Calculated properties

When NiB(010) deposited on Sr3Sn2O7(100) is calculated with r2SCAN+rVV10, the shortest distance across is 2.16 Å and the interface dipole is 2.53 eV.
We ran r2SCAN+rVV10 on YZn(111) deposited on YPd3(111) and found that its work of separation is 2.79 J/m², its shortest distance across is 2.54 Å and its contact potential is -0.328 eV.
When Pnma Ni2Si(001) on Pcca BiGaO3(001) is calculated with r2SCAN+rVV10 with HSE06 band edges (remark: this method failed a lab check: a barrier's change between two metals on one substrate), the electron barrier is 0.0456 eV and the hole barrier is 2.90 eV.
We ran r2SCAN+rVV10 on a Pd(111) coating on TiO2(101) (anatase type) (remark: this method failed a lab check: a work of adhesion's change between two substrates) and found that its work of separation is 0.930 J/m², its work of adhesion (at most twice the metal's surface energy) is 0.933 J/m² and its contact angle is 120 degrees.
We ran r2SCAN on VBiPbO5 (P-1, No. 2) and found that its shear modulus is 18 GPa and its Young's modulus is 42 GPa.
We ran r2SCAN+rVV10 on orthorhombic BaTiO3(100) deposited on Sr3V2O8(0001) and found that its work of separation is 1.20 J/m², its shortest distance across is 1.96 Å and its interface dipole is 2.60 eV.
We ran r2SCAN+rVV10 with HSE06 band edges on orthorhombic SrZrO3(010) with a PbS(100) overlayer and found that its valence offset (film less substrate) is 2.91 eV and its conduction offset (film less substrate) is -1.95 eV.
We ran r2SCAN+rVV10 on F-43m HfPdSn(110) on P42/mnm TiO2(110) and found that its work of separation is 2.14 J/m², its shortest distance across is 1.94 Å and its interface dipole is -0.586 eV.
When the YAg(111)/Bi2GeTe4(0001) interface is calculated with r2SCAN+rVV10 with HSE06 band edges (remark: this method failed a lab check: a barrier's change between two metals on one substrate), the hole barrier is 0.475 eV.
When CaS(100) with a SrTiN2(001) overlayer is calculated with r2SCAN+rVV10 with HSE06 band edges, the valence offset (film less substrate) is 0.109 eV and the conduction offset (film less substrate) is -1.37 eV.
When Cu(100) deposited on RbF(100) is calculated with r2SCAN+rVV10, the shortest distance across is 2.19 Å and the interface dipole is 2.48 eV.
We ran r2SCAN+rVV10 with HSE06 band edges on the Nb(110)/MgNb2O6(100) interface (remark: this method failed a lab check: a barrier's change between two metals on one substrate) and found that its electron barrier is 0.761 eV and its hole barrier is 4.42 eV.
We ran r2SCAN+rVV10 with HSE06 band edges on Fm-3m Na2Se(110) on I-42d CuGaS2(101) and found that its valence offset (film less substrate) is -0.915 eV and its conduction offset (film less substrate) is -0.152 eV.
We ran r2SCAN+rVV10 with HSE06 band edges on ScPtSb(110) with a CdZnTe2(100) [zincblende (110)] overlayer and found that its valence offset (film less substrate) is -1.48 eV and its conduction offset (film less substrate) is -0.731 eV.
We ran r2SCAN+rVV10 on rhombohedral Ga2O3(10-11) deposited on SiC(110) (F-43m) and found that its work of separation is 3.77 J/m², its shortest distance across is 1.65 Å and its interface dipole is -0.410 eV.
When the Pb(111)/TiO2(100) (P42/mnm) interface is calculated with r2SCAN+rVV10 with HSE06 band edges (remark: this method failed a lab check: a barrier's change between two metals on one substrate), the electron barrier is 0.459 eV and the hole barrier is 2.92 eV.